With ωB97M-V/C-PCM//B3LYP-D4, we obtain for the cleavage of the W–O bond by H₂O₂ (O–O bond retained) in water for the WO₂(OH)-OWO₂OH cluster model of WO₃ (3 additional explicit H₂O, etchant at 1 mol L⁻¹, path starting with binding of the new group at the metal center) (remark: this method missed its lab check; a lower path may exist; the metal has fewer neighbors than in many solids, so may react far more easily than its film; the metal may hold too few waters; ωB97M-V's barriers on metals are below measured ones; forms with a further bridge, which can be much lower, were left out) a Gibbs energy barrier at 25 °C (largest rise from the reactants or any minimum reached first) of 78.8 kJ/mol and a log10 of the Eyring rate per bond in s⁻¹ (25 °C, 1 mol/L of etchant) of -1.0.

Calculations on the aqueous cleavage of the Sc-O bond of Sc(OH)F(H2O)-OSc(OH)2(H2O) (a cluster model of Sc2O3) by HF with H3O⁺ (3 further explicit waters, etchant at 1 mol/L, its parts already together, a path on which the metal first binds the new group) with ωB97M-V/C-PCM//B3LYP-D4 (remark: this method missed its lab check; the metal has fewer neighbors than in many solids, so may react far more easily than its film; the metal may hold too few waters; ωB97M-V's barriers on metals are below measured ones; forms with a further bridge, which can be much lower, were left out) yield a Gibbs energy barrier at 25 °C (largest rise from the reactants or any minimum reached first) of 58.1 kJ/mol and a log10 of the Eyring rate per bond in s⁻¹ (25 °C, 1 mol/L of preassociated etchant) of 2.6.

With ωB97M-V/C-PCM//B3LYP-D4, we obtain for the aqueous cleavage of the Si-O bond of Si(OSiH3)3-OH (a cluster model of SiO2) by OH⁻ (with 3 extra explicit water molecules and 1 M etchant, via an associative route) (remark: this method missed its lab check) a Gibbs energy barrier at 25 °C (largest rise from the reactants or any minimum reached first) of 62.9 kJ/mol and a log10 of the Eyring rate per bond in s⁻¹ (25 °C, 1 mol/L of etchant) of 1.8.

With PBE0-D3(BJ)/SMD//B3LYP-D4, we obtain for the breaking of the silicon-silicon bond in SiH₂(OH)-SiH(SiH₃)₂ (a molecular model of silicon) by HF under aqueous conditions (with 3 extra explicit water molecules and 1 M etchant, via an associative route) (remark: this method missed its lab check) a Gibbs energy barrier at 25 °C (largest rise from the reactants or any minimum reached first) of 70.9 kJ/mol and a log10 of the Eyring rate per bond in s⁻¹ (25 °C, 1 mol/L of etchant) of 0.4.

With PBE0-D3(BJ)/SMD//B3LYP-D4, we obtain for the aqueous cleavage of the Ge-Ge bond of Ge(OH)3-GeH3 (a cluster model of germanium) by OH⁻ (3 further explicit waters, etchant at 1 mol/L, associative path) (remark: this method missed its lab check; ωB97M-V's barriers for Ge and SiGe are far above those from measured etch rates) a Gibbs energy barrier at 25 °C (largest rise from the reactants or any minimum reached first) of 74.0 kJ/mol and a log10 of the Eyring rate per bond in s⁻¹ (25 °C, 1 mol/L of etchant) of -0.2.

With r²SCAN-D4/SMD//B3LYP-D4, we obtain for the aqueous cleavage of the Si-O bond of Si(OH)3-OB(OH)3⁻ (a cluster model of borosilicate glass) by water (neat H₂O, 3 added explicit H₂O, associative route other than the lowest-lying one located) (remark: this method missed its lab check) a Gibbs energy barrier at 25 °C (largest rise from the reactants or any minimum reached first) of 102.3 kJ/mol.

With r²SCAN-D4/SMD//B3LYP-D4, we obtain for water attack in the aqueous phase that breaks the Si–Si bond of SiH₂-Si on a (100)-type edge of a ten-atom silicon cage passivated with hydrogen (extra explicit H2O: 3, medium: pure water, mechanism: direct with no adduct) (remark: this method missed its lab check; rough, as its top isn't a saddle) a Gibbs energy barrier at 25 °C (largest rise from the reactants or any minimum reached first) of 120.3 kJ/mol and a log10 of the Eyring rate per bond in s⁻¹ (25 °C, in pure water) of -8.3.

With ωB97M-V/SMD//B3LYP-D4, we obtain for the aqueous oxidation of the Si-Si bond of SiH(OH)-SiH2 in the ring SiH(OH)(SiH2)3 (a cluster model of amorphous silicon) by HO2⁻ (multistep oxidation in 1 M etchant with 3 extra explicit solvent waters) (remark: this method missed its lab check) a Gibbs energy barrier at 25 °C (largest rise from the reactants or any minimum reached first) of 20.2 kJ/mol and a log10 of the Eyring rate per bond in s⁻¹ (25 °C, 1 mol/L of etchant) of 9.3.